First-principles data

| Compound | System | Theory | Remark | Result |
|---|---|---|---|---|
| an adlayer of atomic N on Ir(100) | 1.19 nm² cell | rev-vdW-DF2 | - | adsorbate formation energy averaged over the layer, 0.8 nm⁻², with the chemical potential set by N2(g) -0.20 eV; adsorbate formation energy averaged over the layer, 5.0 nm⁻², with the chemical potential set by N2(g) -0.24 eV; adsorbate formation energy averaged over the layer, 6.7 nm⁻², with the chemical potential set by N2(g) -0.21 eV |
| layer of adsorbed N(CH3)2 on the Al/Cu-terminated (001) facet of η2-CuAl (lattice axes ordered b < c < a) | 1.23 nm² surface supercell | r²SCAN+rVV10//rev-vdW-DF2 | not checked against measurements | adsorbate formation energy, averaged over all adsorbates at 0.8/nm², with respect to CH4(g), NH3(g) and H2(g) 0.99 eV; adsorbate formation energy, averaged over all adsorbates at 1.6/nm², with respect to CH4(g), NH3(g) and H2(g) 1.00 eV; adsorbate formation energy, averaged over all adsorbates at 5.7/nm², with respect to CH4(g), NH3(g) and H2(g) 1.62 eV |
| cyclopentadienyl (Cp) adlayer on Rh(100) | 1.16 nm² surface supercell | RPBE//rev-vdW-DF2 | not checked against measurements; a forced packing, past saturation | adlayer formation energy per adsorbate at 4.3/nm², with gaseous CH4 and H2 as reference states 6.55 eV |
| atomic O adlayer on Al/Ru-terminated RuAl(110) | 1.01 nm² surface supercell | optB88-vdW//rev-vdW-DF2 | not checked against measurements; the surface itself rearranges; at best metastable in rev-vdW-DF2; lies above a mixture of thinner and denser layers in rev-vdW-DF2; may be far too high, as forms that rebuild the surface were set aside | adsorbate formation energy averaged over the layer, 12.8 nm⁻², with the chemical potential set by O2(g) -3.16 eV |
| adlayer of atomic Al on Al-terminated D023-ZrAl3(110) | 1.47 nm² surface supercell | RPBE//rev-vdW-DF2 | not checked against measurements; lies above a mixture of thinner and denser layers in rev-vdW-DF2 | integral formation energy per adsorbate at 4.1 nm⁻², Al(s) reference 0.09 eV; integral formation energy per adsorbate at 6.1 nm⁻², Al(s) reference 0.11 eV; integral formation energy per adsorbate at 8.2 nm⁻², Al(s) reference 0.08 eV; integral formation energy per adsorbate at 10.2 nm⁻², Al(s) reference 0.06 eV; integral formation energy per adsorbate at 12.2 nm⁻², Al(s) reference 0.04 eV; integral formation energy per adsorbate at 14.3 nm⁻², Al(s) reference 0.05 eV |
| adlayer of C2H5 on the Al termination of NiAl(100) | 1.0 nm² surface supercell | optB88-vdW//rev-vdW-DF2 | not checked against measurements | adlayer formation energy per adsorbate at 1.0/nm², with gaseous CH4 and H2 as reference states 0.35 eV; adlayer formation energy per adsorbate at 3.0/nm², with gaseous CH4 and H2 as reference states 0.36 eV; adlayer formation energy per adsorbate at 4.0/nm², with gaseous CH4 and H2 as reference states 0.36 eV; adlayer formation energy per adsorbate at 5.0/nm², with gaseous CH4 and H2 as reference states 0.43 eV; adlayer formation energy per adsorbate at 6.0/nm², with gaseous CH4 and H2 as reference states 0.53 eV; adlayer formation energy per adsorbate at 7.0/nm², with gaseous CH4 and H2 as reference states 0.67 eV |